DFT-PBEsol run on GaAlTe3 (space group Cc, #9), +2% biaxial strain in the (100) plane, other dimensions held (remark: without LO-TO splitting) finished: highest zone-center phonon frequency = 326 cm-1
DFT (r2SCAN) run on Ba2NF (space group R-3m), at 4 GPa (remark: without LO-TO splitting) finished: highest zone-center phonon frequency = 410 cm-1
DFT-PBEsol run on Bi3AuCo (space group P2_1/m, #11), +2% biaxial strain in the (001) plane (remark: without LO-TO splitting) finished: highest zone-center phonon frequency = 226 cm-1
DFT (r2SCAN) run on ZnRu3 (space group P4/mmm, #123), on the lattice of Co3Zn (remark: without LO-TO splitting) finished: highest zone-center phonon frequency = 353 cm-1
vdW-DF3-opt2 run on TiS2 (space group P4_2/mnm, #136), at 6 GPa (remark: without LO-TO splitting) finished: highest zone-center phonon frequency = 435 cm-1
DFT-PBEsol run on V2ZnN4 (space group Fd-3m, #227), on the lattice of ZnTa2N4 (remark: without LO-TO splitting) finished: highest zone-center phonon frequency = 626 cm-1
r2SCAN+D3(BJ) run on AlCuTe2 (space group Pm, #6), at 1.5 GPa (remark: without LO-TO splitting) finished: highest zone-center phonon frequency = 359 cm-1
DFT (r2SCAN) run on full-Heusler AlFe2Ta (space group Fm-3m, #225), at 8 GPa (remark: without LO-TO splitting) finished: highest zone-center phonon frequency = 367 cm-1
DFT (r2SCAN) run on Ag3SbO4 (space group P-43n), +1% uniaxial strain along [110] (remark: without LO-TO splitting) finished: highest zone-center phonon frequency = 678 cm-1
PET-MAD-S 1.6+D3(BJ) (machine-learned potential) run on LiNa2As (space group P6_3/mmc, #194) (remark: without LO-TO splitting) finished: highest zone-center phonon frequency = 340 cm-1
PET-MAD-S 1.6 (machine-learned potential) run on SnPb6Se7 (space group R-3m, #166) (remark: without LO-TO splitting) finished: highest zone-center phonon frequency = 159 cm-1
DFT-PBEsol run on InMn2AgTe4 (space group I-42m, #121), +1.5% biaxial strain in the (001) plane, other dimensions held (remark: without LO-TO splitting) finished: highest zone-center phonon frequency = 191 cm-1